| compound | space group | method | Ce-5d N(E$_{F}$) per eV per Ce atom | Ce-4f N(E$_{F}$) per eV per Ce atom | Rh-4d N(E$_{F}$) per eV per Rh atom | Zn-3d N(E$_{F}$) per eV per Zn atom |
|---|---|---|---|---|---|---|
| CeRhZn | Pnma | r2SCAN | 0.59 | 1.57 | 0.18 | 0.007 |